Calculated properties

At the HISS level, interstitial H near the HfSiO4/Si(001) interface (0.1 Å into the amorphous HfSiO4 from interface 2, the lower (001) face of Si against HfSiO4, bonded to 2 Si at charge +1, bonded to 1 Si at charge -1) (remark: one site in one model; shallow levels aren't counted) shows a stable charge state q for EF = EV (Si) of 1 e and a defect charge state with the Fermi level at the Si conduction band edge of -1 e.

According to DFT-HSE06, a V_N–F complex near the Si(001)/Si2N2O interface (distance from interface 1 into the Si: 0.2 Å) (remark: one site in one model; shallow levels aren't counted) has a stable charge state q for EF = EV (Si) of 2 e and a defect charge state with the Fermi level at the Si conduction band edge of 0.00 e.

According to DFT-HSE06, oxygen vacancy near the Si4O5N2/Si(001) interface (in the amorphous Si4O5N2, 4.7 Å away from interface 1) (remark: one site in one model; shallow levels aren't counted; the defect moves or rebonds away from this site; its rebonding leaves an atom further out short of a bond) has a stable charge state q for EF = EV (Si) of 1 e and a defect charge state with the Fermi level at the Si conduction band edge of 0.00 e.

At the DFT-r2SCAN level, a near-interface fluorine interstitial in SiO2/Si(001) model 2 (depth 1.3 Å in Si (interface 1), bonded to 2 Si in charge state +1 and to 1 Si in charge state -1) (remark: one site in one model; shallow levels aren't counted; includes a wider rearrangement of the stack; its rebonding leaves an atom further out short of a bond; the defect moves or rebonds away from this site; its depth differs with its charge) shows a stable charge state q for EF = EV (Si) of 1 e and a defect charge state with the Fermi level at the Si conduction band edge of -1 e.